DFT-PBEsol predicts that non-polar orthorhombic (Pbcn) HfO2 with Pb on 6.25% of the cation sites and compensating vacancies on 3.12% of the O sites (stress-free, one quasi-random Hf30Pb2O62 cell) (remark: not checked against measurements) has a pseudocubic short-axis length of 4.951 Å, an intermediate axis length of the pseudocubic unit cell of 5.200 Å and a pseudocubic long-axis length of 5.651 Å.